Simulation summary

Crystal; Symmetry; Case; Functional; Work function [eV]
SrAgZn; Imm2; (110) surface, ending in half a plane of Sr over Ag; r2SCAN; 2.68